Calculated properties

[the study of adsorption in HSE06 (starting from r²SCAN's structures)] (101̄10) rhombohedral Y₂AlCr₂F₁₅ surface in R3̄c, #167: E_ads of CO (HSE06) = -0.91 eV
[the study of adsorption in HSE06 (starting from r²SCAN's structures)] LiCuHf2N2Se2 in P2/m, (001) surface, slab: large: E_ads of CO (HSE06) = -0.95 eV
[the study of adsorption in HSE06 (starting from r²SCAN+rVV10's structures)] (101) orthorhombic PbHfS₃ surface in Pnma, #62, slab: large: E_ads of CO (HSE06) = -0.45 eV
[the study of adsorption in HSE06 (starting from r²SCAN+rVV10's structures)] (100) monoclinic PdAlGe₂Ir₂Te₃ surface in P2₁/c, #14: E_ads of CO (HSE06) = -1.91 eV
[the study of adsorption in HSE06 (starting from r²SCAN+rVV10's structures)] (120) orthorhombic KLaCu₂Sb₂S₆ surface in Pmn2₁, #31: E_ads of CO (HSE06) = -0.78 eV
[the study of adsorption in HSE06 (starting from r²SCAN+rVV10's structures)] ZnCoS2 in I-42d, (110) surface, slab: large: E_ads of CO (HSE06) = -0.73 eV
[the study of adsorption in HSE06 (starting from r²SCAN+rVV10's structures)] (0001) rhombohedral rhenium trichloride surface in R3̄m, #166: E_ads of CO (HSE06) = 0.00 eV
[the study of adsorption in HSE06 (starting from r²SCAN's structures)] (010) orthorhombic SmTiO₂N surface in Pmn2₁, #31: E_ads of CO (HSE06) = -0.32 eV
[the study of adsorption in HSE06 (starting from r²SCAN's structures)] (010) monoclinic CuZn₂AlS₄ surface in Pc, #7: E_ads of CO (HSE06) = -0.50 eV
[the study of adsorption in HSE06 (starting from r²SCAN's structures)] (111) triclinic Ni(C₄H₆N₈)(N₃)₂ surface in P1̄, #2: E_ads of CO (HSE06) = 0.00 eV
[the study of adsorption in HSE06 (starting from r²SCAN+rVV10's structures)] (100) orthorhombic CsBa₂Pu₂O₆F surface in Cmcm, #63, slab: large: E_ads of CO (HSE06) = -0.21 eV
[the study of adsorption in HSE06 (starting from r²SCAN's structures)] (001) tetragonal CuIn₃P₂S₂ surface in P4̄m2, #115: E_ads of CO (HSE06) = -0.32 eV
[the study of adsorption in HSE06 (starting from r²SCAN+rVV10's structures)] (0001) rhombohedral AgNiVO₄ surface in R3̄, #148, slab: large: E_ads of CO (HSE06) = -1.00 eV
[the study of adsorption in HSE06 (starting from r²SCAN+rVV10's structures)] (100) orthorhombic lanthanum(III) selenide surface in Pnma, #62, slab: large: E_ads of CO (HSE06) = -0.31 eV
[the study of adsorption in HSE06 (starting from r²SCAN's structures)] (010) orthorhombic Rb₂NiAs₂ surface in Cmcm, #63, slab: large: E_ads of CO (HSE06) = -0.30 eV
[the study of adsorption in HSE06 (starting from r²SCAN's structures)] (010) triclinic InGa₃O₆ surface in P1̄, #2: E_ads of CO (HSE06) = -0.18 eV
[the study of adsorption in HSE06 (starting from r²SCAN+rVV10's structures)] (130) orthorhombic CsCuHfSe₃ surface in Cmcm, #63, slab: large: E_ads of CO (HSE06) = -0.61 eV
[the study of adsorption in HSE06 (starting from r²SCAN's structures)] (0001) hexagonal V₁₄Ge₇C₈ surface in P6̄m2, #187: E_ads of CO (HSE06) = -0.19 eV
[the study of adsorption in HSE06 (starting from r²SCAN's structures)] (100) monoclinic silver tantalate surface in C2/c, #15, slab: large: E_ads of CO (HSE06) = -0.75 eV
[the study of adsorption in HSE06 (starting from r²SCAN's structures)] (131) monoclinic Mg₃HfTi₂N₆ surface in C2/m, #12, slab: large: E_ads of CO (HSE06) = -0.99 eV
[the study of adsorption in HSE06 (starting from r²SCAN+rVV10's structures)] (100) monoclinic As₂TeSe₂ surface in C2/m, #12: E_ads of CO (HSE06) = -0.02 eV
[the study of adsorption in HSE06 (starting from r²SCAN's structures)] (100) tetragonal CuGaSiSe₄ surface in I4̄, #82, slab: large: E_ads of CO (HSE06) = -0.59 eV
[the study of adsorption in HSE06 (starting from r²SCAN+rVV10's structures)] (100) tetragonal ZnTe₂ surface in P4̄2₁m, #113, slab: large: E_ads of CO (HSE06) = -0.26 eV
[the study of adsorption in HSE06 (starting from r²SCAN's structures)] (102) tetragonal ZnBeTe₂ surface in I4̄2d, #122, slab: large: E_ads of CO (HSE06) = -0.68 eV